Formula & Space group & Theory & Result \\
\hline
Na3AgO2 & Ibam & r2SCAN & r2SCAN coherence fraction κ$_{C}$/(κ$_{P}$ + κ$_{C}$) at room temperature 8 %; max/min LTC anisotropy at room temperature (DFT-r2SCAN + BTE) 1.31; r2SCAN BTE phonon thermal conductivity κ$_{ph}$ in the direction of poorest heat conduction at room temperature 3.61 W/(m K); mean relative phonon linewidth at room temperature (r2SCAN) 3.5 %; largest eigenvalue of κ$_{lat}$ (r2SCAN, phonon BTE, T = 300 K) 4.71 W/(m K); thermal-conductivity-weighted median phonon mean free path at room temperature from r2SCAN BTE calculations 25.4 nm \\
CuMg$_{2}$I$_{2}$Br$_{3}$ & #11 & r2SCAN & volume 30.8 Å^3/atom \\